Simulation summary

compound & symmetry & theory & result & measured \\
\hline
FrLaNb2O7 & P4/mmm & r2SCAN shifted to the HSE06 gap & refractive index extrapolated to infinite wavelength 2.05; high-frequency dielectric constant 4.21; refractive index at a wavelength of 589 nm 2.10; optical birefringence (λ → ∞) 0.048; birefringence at a wavelength of 589 nm 0.043; reciprocal dispersive power 30 & - \\
LuO$_6$Sr$_2$Ta & P2$_1$/c, no. 14 & r2SCAN shifted to the HSE06 gap & refractive index extrapolated to infinite wavelength 1.96; high-frequency dielectric constant 3.85; refractive index at a wavelength of 589 nm 2.00; optical birefringence (λ → ∞) 0.009; birefringence at a wavelength of 589 nm 0.009; reciprocal dispersive power 40 & - \\
Ag$_2$F$_5$Rh & Cmcm, no. 63 & r2SCAN shifted to the HSE06 gap & refractive index extrapolated to infinite wavelength 1.77; high-frequency dielectric constant 3.13; refractive index at a wavelength of 589 nm 1.84; optical birefringence (λ → ∞) 0.042; birefringence at a wavelength of 589 nm 0.118; absorption threshold for vertical transitions at α = 1 μm⁻¹ 2.82 eV & - \\
CoMg$_{14}$O$_{16}$Zn & P4/mmm, no. 123 & r2SCAN+U shifted to the HSE06 gap & refractive index extrapolated to infinite wavelength 1.73; high-frequency dielectric constant 2.99; refractive index at a wavelength of 589 nm 1.75; optical birefringence (λ → ∞) 0.010; birefringence at a wavelength of 589 nm 0.012; reciprocal dispersive power 59 & - \\
AmBa$_2$NaO$_6$ & Fm$\bar{3}$m, no. 225 & r2SCAN shifted to the HSE06 gap & refractive index extrapolated to infinite wavelength 2.01; high-frequency dielectric constant 4.03; refractive index at a wavelength of 589 nm 2.06; reciprocal dispersive power 29; absorption threshold for vertical transitions at α = 1 μm⁻¹ 4.52 eV; calculated onset energy in excess of the band gap E$_g$ 0.74 eV & - \\
As$_2$GaNa$_3$ & Ibam, no. 72 & r2SCAN+rVV10 shifted to the HSE06 gap & refractive index extrapolated to infinite wavelength 2.86; high-frequency dielectric constant 8.20; refractive index at a wavelength of 589 nm 3.50; optical birefringence (λ → ∞) 0.197; birefringence at a wavelength of 589 nm 0.123; absorption threshold for vertical transitions at α = 1 μm⁻¹ 1.55 eV & - \\
Cs$_2$NpO$_6$ & Immm, no. 71 & r2SCAN shifted to the HSE06 gap & refractive index extrapolated to infinite wavelength 1.76; high-frequency dielectric constant 3.11; refractive index at a wavelength of 589 nm 1.81; optical birefringence (λ → ∞) 0.206; birefringence at a wavelength of 589 nm 0.205; absorption threshold for vertical transitions at α = 1 μm⁻¹ 2.71 eV & - \\
GaSiAsTe & P3m1 & r2SCAN+rVV10 shifted to the HSE06 gap & refractive index extrapolated to infinite wavelength 3.13; high-frequency dielectric constant 9.81; refractive index at a wavelength of 589 nm 3.67; optical birefringence (λ → ∞) 0.188; birefringence at a wavelength of 589 nm 0.082; absorption threshold for vertical transitions at α = 1 μm⁻¹ 1.78 eV & - \\
F$_{11}$OV$_3$ & P$\bar{1}$, no. 2 & r2SCAN+U+rVV10 shifted to the HSE06 gap & refractive index extrapolated to infinite wavelength 1.76; high-frequency dielectric constant 3.09; refractive index at a wavelength of 589 nm 1.80; optical birefringence (λ → ∞) 0.214; birefringence at a wavelength of 589 nm 0.227; reciprocal dispersive power 25 & - \\
Ag3InAl2Se6 & I-4 & r2SCAN+rVV10 shifted to the HSE06 gap & refractive index extrapolated to infinite wavelength 2.52; high-frequency dielectric constant 6.37; refractive index at a wavelength of 589 nm 2.83; optical birefringence (λ → ∞) 0.037; birefringence at a wavelength of 589 nm 0.088; absorption threshold for vertical transitions at α = 1 μm⁻¹ 1.96 eV & - \\
O$_{12}$P$_2$SScTa & Cc, no. 9 & r2SCAN shifted to the HSE06 gap & refractive index extrapolated to infinite wavelength 1.68; high-frequency dielectric constant 2.81; refractive index at a wavelength of 589 nm 1.70; optical birefringence (λ → ∞) 0.011; birefringence at a wavelength of 589 nm 0.013; reciprocal dispersive power 37 & - \\
Bi$_2$O$_5$Te & P2$_1$/c, no. 14 & r2SCAN shifted to the HSE06 gap & refractive index extrapolated to infinite wavelength 2.29; high-frequency dielectric constant 5.24; refractive index at a wavelength of 589 nm 2.40; optical birefringence (λ → ∞) 0.107; birefringence at a wavelength of 589 nm 0.136; reciprocal dispersive power 14 & Bi2O5Te (smirnite, Aem2): refractive index = 2.35 (at 589 nm, least principal value) \\
Cd$_2$Cl$_7$K$_3$ & I4/mmm, no. 139 & r2SCAN+rVV10 shifted to the HSE06 gap & refractive index extrapolated to infinite wavelength 1.69; high-frequency dielectric constant 2.85; refractive index at a wavelength of 589 nm 1.71; optical birefringence (λ → ∞) 0.003; birefringence at a wavelength of 589 nm 0.003; reciprocal dispersive power 36 & - \\
CsF$_8$H$_2$Pa & P$\bar{3}$, no. 147 & r2SCAN shifted to the HSE06 gap+SOC & refractive index extrapolated to infinite wavelength 1.45; high-frequency dielectric constant 2.11; refractive index at a wavelength of 589 nm 1.46; optical birefringence (λ → ∞) 0.033; birefringence at a wavelength of 589 nm 0.034; reciprocal dispersive power 77 & - \\
C$_{12}$H$_{20}$N$_2$OSi & P2$_1$, no. 4 & r2SCAN+rVV10 shifted to the HSE06 gap & refractive index extrapolated to infinite wavelength 1.63; high-frequency dielectric constant 2.66; refractive index at a wavelength of 589 nm 1.65; optical birefringence (λ → ∞) 0.050; birefringence at a wavelength of 589 nm 0.054; reciprocal dispersive power 61 & - \\
Ba$_3$O$_7$Tc$_2$ & I4/mmm, no. 139 & r2SCAN shifted to the HSE06 gap & refractive index extrapolated to infinite wavelength 2.38; high-frequency dielectric constant 5.65; refractive index at a wavelength of 589 nm 2.55; optical birefringence (λ → ∞) 0.070; birefringence at a wavelength of 589 nm 0.131; reciprocal dispersive power 8.5 & - \\